Simulation summary

Si, defect pair of H in an interstitial position and O in an interstitial position ($\mathrm{H_{i}}$–$\mathrm{O_{i}}$), charge 0, spin 1/2, about Cs symmetry, nucleus: Si with 1 H at 1.72 Å and 3 Si at 2.32 Å, with the most spin by hybrid DFT (HSE06) (remark: this charge is never the stable one; probably depends on the cell's size; the isotropic part lacks core polarization) → A$_{iso}$(²⁹Si) -74.1 MHz, axial component b of the ²⁹Si hyperfine tensor (A∥ = a + 2b) -25.8 MHz